Computed values

formula; symmetry; system; method; remark; calculated maximum gap around the Fermi energy [eV]; calculated E_LUMO − E_HOMO [eV]
Na2CaOF2; P4/mmm, no. 123; neutral calcium vacancy defect (Vac(Ca)), 24-atom simulation cell; PBE; doubtful: the moment doesn't fit the electron count, so bands are partly filled on this k-mesh; 2.658; 0.000